First-principles data

Formula; System; Method; Remark; log10(rate on H-terminated SiGe / rate on SiO₂) at 150 °C; log10(rate on H-terminated SiGe / rate on SiO₂) at 250 °C; log10(rate on H-terminated SiGe / rate on SiO₂) at 350 °C
H-terminated Si₀.₅Ge₀.₅(100)(2×1) (one H per dimer atom) vs. amorphous SiO₂ with 4.1 OH/nm²; initial uptake of (cyclopentadienyl)tris(dimethylamido)hafnium with no inhibitor, precursor partial pressure 10 Pa; transition-state theory on rev-vdW-DF2//r2SCAN+rVV10 (no better than guessing on published processes); "this method missed its lab check on sticking probabilities; first steps on ideal surfaces, not a film's selectivity; one patch of a glass that a learned potential made; the slab has a lower form; this approach missed its lab check on selectivity"; -3.0; -3.7; -4.0